According to r²SCAN+U, O5 Sm2 V1 (space group Pnma) has a density of 6.36 g/cm3 and a ΔE vs. competing phases of -2 meV atom⁻¹.
According to DFT (r2SCAN), B2 Ga2 Ge1 O8 (space group P21/c) has a density of 5.15 g/cm3, a ΔE vs. competing phases of 48 meV atom⁻¹ and an energy of cohesion of 5.61 eV per atom.
According to DFT (r2SCAN), B2O3-I has a density of 2.53 g/cm3, a ΔE vs. competing phases of -1284 meV atom⁻¹ and an energy of cohesion of 6.72 eV per atom. In experiments on it, the density is 2.56 g/cm³ (B2O3-I (hexagonal)) and the cohesive energy is 6.4718 eV per atom (hexagonal, 0 K).
According to DFT (r2SCAN), Fe2NiBe2Ga (space group P4/mmm) has a density of 6.86 g/cm3, a ΔE vs. competing phases of 70 meV atom⁻¹, an energy of cohesion of 4.28 eV per atom and a D(EF) of 0.42 per eV per atom.
According to r²SCAN+rVV10, PbSnS2 (space group P21/c) has a density of 6.38 g/cm3, a ΔE vs. competing phases of -1 meV atom⁻¹ and an energy of cohesion of 3.78 eV per atom. In experiments on PbSnS2 (teallite, Pnma), the density is 6.57 g/cm³ (calculated from X-ray cell).
According to r²SCAN+U, Mo2 O6 W1 (space group Pbcn) has a density of 7.44 g/cm3 and a ΔE vs. competing phases of 21 meV atom⁻¹.
At the DFT (r2SCAN) level, BeIn2SnAs2P2 (space group Fmm2) shows a density of 4.93 g/cm3, a ΔE vs. competing phases of 45 meV atom⁻¹ and an energy of cohesion of 3.34 eV per atom.
At the DFT (r2SCAN) level, Mg1 O1 (space group F-43m) shows a density of 2.82 g/cm3 and an energy of cohesion of 5.10 eV per atom. As measured, Mg1 O1 (Fm-3m) has a cohesive energy of 1000 kJ/mol. As measured, Mg1 O1 (magnesia, Fm-3m) has a density of 3.58 g/cm³.
According to r²SCAN+rVV10, Au1 Ga2 Na1 Te4 (space group I-4) has a density of 5.75 g/cm3, a ΔE vs. competing phases of 88 meV atom⁻¹ and an energy of cohesion of 3.04 eV per atom.
According to DFT (r2SCAN), Sc1 Te1 (space group P63/mmc) has a density of 5.64 g/cm3, a ΔE vs. competing phases of 19 meV atom⁻¹, an energy of cohesion of 4.47 eV per atom and a D(EF) of 0.59 per eV per atom. Measurements on Sc1 Te1 (hexagonal, P63/mmc) find a density of 5.65 g/cm³ (298 K).
According to r²SCAN+rVV10, Ca1 Pb3 S1 Se3 (space group Pm-3m) has a density of 7.00 g/cm3, a ΔE vs. competing phases of 50 meV atom⁻¹ and an energy of cohesion of 3.91 eV per atom.
According to DFT (r2SCAN), Ru1 Si1 (space group P-6m2) (NSP calculation) has a density of 7.61 g/cm3, an energy of cohesion of 5.99 eV per atom and a D(EF) of 0.464 per eV per atom. In the lab, Ru1 Si1 (cubic) shows a density of 8.246 g/cm³.
According to DFT (r2SCAN), Lu2 Ni1 P2 (space group P63/mmc) has a density of 8.78 g/cm3, a ΔE vs. competing phases of 18 meV atom⁻¹, an energy of cohesion of 5.49 eV per atom and a D(EF) of 0.29 per eV per atom.
According to DFT (r2SCAN), TlGa3Al4I16 (space group P2) has a density of 4.18 g/cm3, a ΔE vs. competing phases of 6 meV atom⁻¹ and an energy of cohesion of 2.57 eV per atom.
According to DFT (LDA), Hf2RhIr (space group Cmcm) has a density of 15.86 g/cm3, a ΔE vs. competing phases of -20 meV atom⁻¹ and a D(EF) of 0.34 per eV per atom.
At the DFT (r2SCAN) level, Ba4 Nb4 O24 Pb3 Ti4 (space group R-3m) shows a density of 6.84 g/cm3, a ΔE vs. competing phases of 55 meV atom⁻¹, an energy of cohesion of 6.21 eV per atom and a D(EF) of 0.20 per eV per atom.
According to r²SCAN+rVV10, Na2 O4 Se1 (space group Fddd) has a density of 3.32 g/cm3, a ΔE vs. competing phases of -132 meV atom⁻¹ and an energy of cohesion of 3.86 eV per atom. Experimentally, it has a density of 3.21 g/cm³ (orthorhombic).
According to DFT (r2SCAN), La1 O6 Ta1 Te1 (space group Pna21) has a density of 7.10 g/cm3 and an energy of cohesion of 6.17 eV per atom.
According to DFT (r2SCAN), Ba1 Re4 Si4 (space group I4/m) has a density of 10.18 g/cm3, a ΔE vs. competing phases of 138 meV atom⁻¹, an energy of cohesion of 5.87 eV per atom and a D(EF) of 0.66 per eV per atom.
According to DFT (r2SCAN), Bi1 Co1 O6 Sr1 Ti1 (space group P4mm) has a density of 6.39 g/cm3, a ΔE vs. competing phases of 66 meV atom⁻¹ and an energy of cohesion of 5.37 eV per atom.
According to r²SCAN+U, NiV3O8 (space group P1) has a density of 4.12 g/cm3 and a ΔE vs. competing phases of 51 meV atom⁻¹.
At the DFT (r2SCAN) level, Sc3 Si5 (space group P-62m) shows a density of 3.42 g/cm3, a ΔE vs. competing phases of 26 meV atom⁻¹, an energy of cohesion of 5.05 eV per atom and a D(EF) of 0.40 per eV per atom.
At the DFT (r2SCAN) level, B1 Hf2 O8 P1 (space group I-4m2) shows a density of 7.29 g/cm3, a ΔE vs. competing phases of 39 meV atom⁻¹ and an energy of cohesion of 6.89 eV per atom.
At the DFT (r2SCAN) level, C3 Si4 Sr4 (space group P21) shows a density of 3.29 g/cm3, a ΔE vs. competing phases of 185 meV atom⁻¹ and an energy of cohesion of 4.64 eV per atom.
At the r²SCAN+rVV10 level, B1 F7 S1 (space group P213) shows a density of 2.44 g/cm3, a ΔE vs. competing phases of 19 meV atom⁻¹ and an energy of cohesion of 4.10 eV per atom.
According to DFT (r2SCAN), Ce4 Ga12 Pd1 (space group Im-3m) has a density of 7.52 g/cm3, a ΔE vs. competing phases of 26 meV atom⁻¹, an energy of cohesion of 3.82 eV per atom and a D(EF) of 0.58 per eV per atom.
According to r²SCAN+U, Ba2 Cl6 Fe4 O10 Pb1 Sr4 (space group P4/mmm) has a density of 4.76 g/cm3 and a ΔE vs. competing phases of 52 meV atom⁻¹.
According to DFT (r2SCAN), Cl2 Cs1 F1 (space group R3m) has a density of 3.32 g/cm3, a ΔE vs. competing phases of 33 meV atom⁻¹ and an energy of cohesion of 2.56 eV per atom.
According to DFT (r2SCAN), Al4 C2 Si1 (space group Fd-3m) has a density of 2.73 g/cm3 and an energy of cohesion of 4.97 eV per atom.
At the DFT (r2SCAN) level, Au4 Cs1 Ga4 (space group I4/m) shows a density of 10.03 g/cm3, a ΔE vs. competing phases of -10 meV atom⁻¹, an energy of cohesion of 3.18 eV per atom and a D(EF) of 0.19 per eV per atom.
At the r²SCAN+rVV10 level, Si1 Te5 Y5 (space group C2/m) shows a density of 5.48 g/cm3, a ΔE vs. competing phases of 0 meV atom⁻¹, an energy of cohesion of 5.11 eV per atom and a D(EF) of 0.22 per eV per atom.
According to DFT (LDA), MgPdAs (space group F-43m) has a density of 6.44 g/cm3, a ΔE vs. competing phases of 39 meV atom⁻¹ and a D(EF) of 0.44 per eV per atom.